First-principles data

transition-state theory on HSE06-D3(BJ)//r2SCAN+rVV10 with a ωB97M-V cluster correction gives the reaction O-SiH3* + MeOH → O-SiH2(OMe)* + H2 (co-reactant's ligand exchange; following O-H* + SiH3(NiPr2) → O-SiH3* + HNiPr2; the grafted Si is bonded to one O of the surface) on OH-terminated α-cristobalite SiO2(101) with 4.9 OH nm⁻² as single silanols (1.63 nm² cell) (remark: r2SCAN+rVV10 missed its lab check on barriers; a higher saddle may lie on the way) a log10 of the first-order rate constant in s⁻¹ for barrier crossing from the adsorbed state at 300 °C of -2.6 and a log10 of the first-order rate constant in s⁻¹ for barrier crossing from the adsorbed state at 400 °C of -0.7.
DD-PBE0 on HSE06 geometries predicts that the (W_{Hf}–Ca_{Hf}) defect complex in monoclinic hafnium dioxide (charge +1, spin 1/2, about C1 symmetry, nucleus: Hf with 7 O at 2.04 to 2.20 Å, 2.09 Å from the atom with the most spin) (remark: this charge is never the stable one; the isotropic part lacks core polarization) has an isotropic component of the ¹⁷⁷Hf hyperfine tensor of -21.2 MHz and a dipolar ¹⁷⁷Hf hyperfine coupling constant T (A∥ = a_iso + 2T) of -0.77 MHz.
G0W0@ωB97X-D3(BJ)//ωB97X-D3(BJ) gives gaseous CH2SiH3 (name: silylmethyl radical) (remark: not checked against measurements) an E_B of occupied level 1 (numbered from the HOMO, degenerate levels grouped) of 9.6 eV, an E_B of occupied level 2 (numbered from the HOMO, degenerate levels grouped) of 12.5 eV, an E_B of occupied level 3 (numbered from the HOMO, degenerate levels grouped) of 12.5 eV, an E_B of occupied level 4 (numbered from the HOMO, degenerate levels grouped) of 12.9 eV, an E_B of occupied level 5 (numbered from the HOMO, degenerate levels grouped) of 15.0 eV and an E_B of occupied level 6 (numbered from the HOMO, degenerate levels grouped) of 15.4 eV.
HSE06 on r2SCAN+rVV10 geometries predicts that layered hexagonal (held flat) AlN with Si on 6.25% of the cation sites and compensating vacancies on 2.08% of the cation sites (clamped to the wurtzite phase's (0001) plane at 0% biaxial strain, one quasi-random Al44Si3N48 cell) (remark: this method missed its lab check) has a calculated band-gap energy (counting any defect levels) of 4.64 eV.
DD-PBE0 on HSE06 geometries gives O on N's site next to Si on N's site in beta-Si3N4 (P63/m) (charge -1, spin 1/2, on the N site with 3 Si at a mean 1.74 Å and the N site with 3 Si at a mean 1.74 Å, about C1 symmetry, nucleus: Si with 3 N at 1.75 to 1.78 Å, with the most spin) an integrated spin magnetization in the atom's Voronoi volume of 0.411 electrons.
RPBE//rev-vdW-DF2 predicts that a CN adlayer on Al-terminated tetragonal D0₂₃ ZrAl3(110) (1.47 nm² cell) (remark: not checked against measurements; the surface itself rearranges; at best metastable in rev-vdW-DF2; may be far too high, as forms that rebuild the surface were set aside) has a coverage-dependent average formation energy per adsorbate, θ = 10.2 nm⁻², relative to CH4, NH3 and H2 in the gas phase of 2.82 eV.
r2SCAN with semicore states predicts that an In atom (bonded to 5 O at 2.03 to 2.37 Å) in amorphous In2O3 (defect-free, quenched sample 6) (remark: such values missed their lab check, which had only other elements; a learned potential made the glass) has a ¹¹⁵In NQCC (C_Q) of -375 MHz.
LAK on r2SCAN geometries gives an H atom (neighbours In at 1.80 Å (which has 5 O); nearest O at 2.41 and 2.67 Å) at an O vacancy with one H 4.0 Å away (charge 0; as H on metal; the missing O was bonded to 2 In and 2 Zn; the metals nearest to the vacant site are Ga at 1.8 Å, In at 2.0 Å, Zn at 2.1 Å, Zn at 2.8 Å and Zn at 3.3 Å) in non-crystalline In–Ga–Zn oxide with [In]:[Ga]:[Zn] = 1:1:2 (remark: a learned potential made the glass; this form is never the stable one in HSE06) a site-projected s spin magnetisation (PAW sphere) of 0.003 electrons.